Calculated properties

VNi4P16 [C2/c] by r²SCAN -> V/N 14.3 Å^3/atom
C2Se2Cl4 [C2/m] by r2SCAN+D4 -> magnetic moment per atom 0.00 μB/atom
β2-F₆Na₂Th by DD-r2SCANH with spin-orbit coupling -> DD-r2SCANH minimum direct gap minus fundamental gap 0.11 eV
Pd₃Ti [I4/mmm, no. 139] by r²SCAN -> magnetic moment per atom 0.00 μB/atom
SrAg2P2 [I4/mmm] by r²SCAN -> density 6.02 g/cm3, decomposition energy (negative if stable) 70 meV atom⁻¹, N(EF) 0.31 per eV per atom
As₂K₂Pt [Cmcm, no. 63] by r2SCAN+rVV10 -> V/N 29.4 Å^3/atom
H₂KPd [P4/mmm, no. 123] by GGA-PBEsol -> room-temperature resistivity 4.8 micro-ohm cm
NaMgP [Pnma] by HSE06 -> calculated E_gap 2.53 eV
AcGe₂Mo₂Tc₂ [Cmmm, no. 65] by GGA-PBE -> magnetic moment per atom 0.00 μB/atom
BiLi₂Na [Fm-3m, no. 225] by r²SCAN -> enthalpy of formation -0.60 eV per atom
Cu₂KSe₂ [I4/mmm, no. 139] by r²SCAN -> room-temperature resistivity 47.9 micro-ohm cm
BaPPt [P2₁3, no. 198] by r²SCAN -> hyperbolic window width ΔE 0.00 eV, chroma C* 3, L* 70, a* (CIE 1976 L*a*b*) -3, color coordinate b* 0.00, smallest principal plasma frequency ħω_p 1.69 eV
Mg2Zn3Se5 [I-4m2] by HSE06 -> calculated smallest direct band-gap energy Eg,dir 2.79 eV
Br₆CdCs₂Hg [P-3m1, no. 164] by r2SCAN+rVV10 -> magnetic moment per atom 0.00 μB/atom
mercury(I) bromide [I4/mmm, no. 139] by r2SCAN+rVV10 -> density 7.80 g/cm3, decomposition energy (negative if stable) -61 meV atom⁻¹, cohesive energy 1.60 eV per atom [measured: density 7.51 g/cm³]
PbSb2O6-type strontium metaantimonate [P-31m, no. 162] by a calculation of effective masses (r2SCAN on HSE06's structure, without spin-orbit coupling) -> direction-averaged hole mass 5.31 m₀, electron effective mass for density of states calculations 0.43 m₀, electron effective mass in the lightest direction 0.38 m₀, m*e along the heaviest axis 0.57 m₀, energy separation to the next conduction band at the CBM 3.08 eV, hole density-of-states effective mass 8.37 m₀
ThIr3 [Pm-3m] by phonons alone in r2SCAN, at 300 K -> electron mean free path λ at 300 K (r2SCAN) 11.6 nm
K2LiCaAu [P21/m] by r²SCAN -> magnetic moment per atom 0.00 μB/atom
AsS₂ScSr₂ [I4/mmm, no. 139] by r²SCAN -> density 3.97 g/cm3, decomposition energy (negative if stable) 152 meV atom⁻¹
Lu₄N₃ [Pm-3m, no. 221] by r2SCAN, from the optical spectrum -> intraband plasma energy ħω_p 3.32 eV
B₂Li₂O₁₀Si₃ [C2, no. 5] by r²SCAN -> magnetic moment per atom 0.00 μB/atom
LuBi3O4Cl4 [Amm2] by r2SCAN+D4 -> density 7.58 g/cm3, decomposition energy (negative if stable) 9 meV atom⁻¹
RbSrBiO3 [P-3m1], temperature: 300 by Boltzmann equation in PET-MAD, on a structure that the potential relaxed and DFT didn't -> relative coherence contribution to the lattice thermal conductivity at 300 K (BTE, machine-learned potential) 24 %, τ_4ph⁻¹/τ_tot⁻¹ for heat-carrying phonons at T = 300 K (machine-learned potential, Boltzmann equation) 35 %, cutoff MFP giving half of the total lattice thermal conductivity at 300 K by the BTE with a machine-learned force field 3.9 nm
O₇P₄S [Pmc2₁, no. 26] by r2SCAN+rVV10 -> magnetic moment per atom 0.00 μB/atom